Formula	Space group	System	Theory	Remark	Result
clean Si-Co-Si trilayer-terminated CoSi₂(111)	-	surface Si atom (bonded to 3 Co and 3 Si, and to C of the adsorbate; 0.1 Å below the adsorbate-free surface's top heavy atom; one of 2 alike) beside intact adsorbed hexafluorobutadiene, areal coverage of 0.91 per square nanometer	RPBE ΔSCF on r2SCAN+rVV10 geometries	its lab check passed, but had no case like this; at best metastable, as a reacted form is lower	silicon 2p3/2 electron binding energy below the Fermi level after calibration against a single experimental peak 99.11 eV; binding energy offset of the silicon 2p3/2 photoemission peak from the substrate's own peak -0.38 eV
normal In-O bond near the interface of amorphous Al₂O₃ on bixbyite In₂O₃(001)	-	0.6 Å into the bixbyite In2O3 from interface 2, total charge 0, reaction: In-O + H2 → In-H + H-O	r²SCAN	one path at one site in one model; the end is hardly a minimum; only H's modes are counted; not checked against measurements	zero-point vibrational energy (ZPVE) correction to the forward barrier height, with H -0.032 eV; zero-point vibrational energy (ZPVE) correction to the forward barrier height, deuterium case -0.022 eV; ΔZPE of the reverse barrier with hydrogen -0.085 eV; zero-point vibrational energy correction to the reverse activation barrier, deuterium isotope -0.060 eV; zero-point energy correction to the reaction energy, with hydrogen 0.053 eV; zero-point energy correction to the reaction energy, with deuterium 0.038 eV
amorphous InGaZnO4 of low density (4.75 g/cm³)	-	O atom (bonded to 2 In and 1 Ga; 2.99 Å from the defect) at an O vacancy (charge +2; the missing O was bonded to 1 In, 1 Ga and 1 Zn; nearest metals In at 2.4 Å, Zn at 2.5 Å, Ga at 3.0 Å, Ga at 3.4 Å and Zn at 3.8 Å)	r²SCAN	such values missed their lab check; a learned potential made the glass; includes a lasting rearrangement of the glass	NQCC C_Q for ¹⁷O 4.94 MHz; EFG asymmetry parameter η 0.83
Ge-doped 4H-SiC (P6₃mc, 1.0×10²¹ cm⁻³, 2.08% of C sites substituted)	-	ordered array of neutral impurities on quasi-cubic (k) sites, 4 nearest-neighbor Si, pure host's r2SCAN lattice, local symmetry 3m, spin-orbit coupling neglected	TASK on r2SCAN geometries	not checked against measurements; another form is close in energy, and other methods may prefer it	doping-induced shift of the lowest level of the split conduction band edge -0.068 eV; unfolding weight of the lowest-energy CBM sublevel 23 %; doping-induced shift of the second-lowest level of the split conduction band edge -0.009 eV; CB-edge spectral weight in the 2nd-lowest split level 58 %; doping-induced conduction band edge shift ΔEc for the third split level from the bottom 0.130 eV; spectral weight of the third-lowest level into which the conduction band edge splits 9 %
LaCu₂Sn₂	P4/nmm	DFT-r2SCAN optimised crystal structure	HSE06 + Boltzmann transport with a constant mean free path	the same calculation in r2SCAN missed its lab check	single-band carrier concentration at 295 K from the absolute value of the mean RH 1.21 ×10²² cm⁻³; 295 K Hall mobility per nm of MFP 2.85 cm² V⁻¹ s⁻¹
adsorbed cyclo-C(CH₂CH₃)CH₂CH₂CHCHCH on the (101̄1) surface of ruthenium	-	-	optB88-vdW//rev-vdW-DF2	the same calculation in rev-vdW-DF2 missed its lab check	adsorption energy (negative values indicate binding) -2.66 eV; energy of formation from CH₄(g) and H₂(g) 4.92 eV
an O vacancy near the interface of amorphous Al2O3 on amorphous InGa3Zn2O8	-	5.2 Å into the amorphous Al2O3 from interface 1	HISS	one site in one model; one charge is only metastable; a lower structure may be missing; the same calculation in HSE06 missed its lab check	thermodynamic charge-state transition energy (+2/+1) measured from the valence band top of amorphous InGa₃Zn₂O₈ 4.31 eV; thermodynamic charge-state transition energy (+2/0) measured from the valence band top of amorphous InGa₃Zn₂O₈ 4.32 eV
wurtzite Al₀.₆₇Sc₀.₃₃N with 4.17% Mg and 4.17% Ti on the cation sublattice	-	no applied stress, one SQS realization with cell contents Al₂₈Sc₁₆Ti₂Mg₂N₄₈	r2SCAN+rVV10	not checked against measurements	unit-cell edge length a 3.286 angstrom; c-axis lattice constant 4.985 angstrom
freestanding Hf₀.₅Zr₀.₅O₂ membrane with (011) faces and 8 cation layers, derived from the monoclinic P21/c polymorph	-	38 Å² in-plane cell with alternate Hf and Zr layers, 3 O replaced by 3 × 2 F at each of the two surfaces	r2SCAN+rVV10	not checked against measurements; the k-mesh can miss a band edge	E_vac − E_CBM(bulk) at the surface with the higher vacuum level 5.41 eV; Eea relative to the bulk conduction-band edge (face with the lower vacuum energy) 5.35 eV
Nb₃Al	Pm3̄n	Nb_Al center	PBEsol + defect scattering theory	not checked against measurements; the lattice has imaginary phonons in one or more functionals	Δρ0/c in the dilute limit 17.7 μΩ cm per at.%
a free-standing (100) film of 8 cation layers cut from tetragonal (P42/nmc) HfO2	-	indexed on a 3.6 × 3.6 × 5.2 Å cell, with 3 × (O added as a peroxide) on each face per 37 Å² cell	LDA on r2SCAN+rVV10 geometries	not checked against measurements; it may have no barrier to the lower form; rough, as the bare film leaves this phase; only metastable	peroxide formation energy per added O, referenced to the clean slab and O₂ (negative = exothermic) 0.321 eV
hydroxylated α-Al₂O₃(0001) surface with 15.3 bridging OH groups per nm²	-	band of the O-H stretch of OH bonded to two Al (one mode per cell) at the reacting site after the step O-H* + O-MoF5* → (O)2MoF4* + HF (earlier: MoF6 binds at O-H and loses F as HF), cell area 1.4 nm²	rev-vdW-DF2	such values missed their lab check in r2SCAN+rVV10; the product may have lower forms	harmonic vibrational frequency 3690 cm-1
the gas-phase ion-pair formation e⁻ + Mg(allyl)2 → Mg(allyl)⁺ + allyl⁻ + e⁻	-	-	ωB97M-V//ωB97X-D3(BJ)	not checked against measurements	thermochemical threshold Eth(0 K) 8.33 eV
4H-SiC	P63mc	interstitial O next to interstitial O, 4H polytype, charge +1, spin 1/2, about Cs symmetry, nucleus: C with 4 Si at 1.86 to 1.93 Å, 2.93 Å from the atom with the most spin	HSE	this charge is never the stable one	A(¹³C) principal value (smallest in magnitude) 10.6 MHz; middle principal component of the carbon-13 HFC tensor (ordered by magnitude) 10.8 MHz; largest-magnitude principal component of the carbon-13 HFC tensor 18.2 MHz; core-polarization contribution to the ¹³C isotropic hyperfine coupling constant -1.80 MHz
AlH3(NMe3) adsorbed on bare RuAl(110)	-	associative (non-dissociative) adsorption at 1.00 nm⁻²	r2SCAN+rVV10	partly dissociated, with a bond stretched by over 18%	E_def(surface) 0.15 eV; E_def(adsorbate) 1.54 eV; interaction energy between the distorted adsorbate and distorted surface -5.81 eV; nonlocal dispersion contribution to the adsorption energy -0.47 eV
Ga/Ta co-substituted Pca2₁ Hf₀.₅Zr₀.₅O₂ (Ga on 3.12% of cation sites, Ta on 3.12% of cation sites)	-	stress-free, one Hf₁₅Zr₁₅GaTaO₆₄ SQS, monodomain, 1 = long axis, 3 = polarization direction with fluorite as the nonpolar reference	r²SCAN	not checked against measurements	piezoelectric coefficient e33 -1.50 C/m²; piezoelectric coefficient e31 -2.34 C/m²; piezoelectric coefficient e32 -1.79 C/m²; piezoelectric coefficient e15 -0.38 C/m²; piezoelectric coefficient e24 0.71 C/m²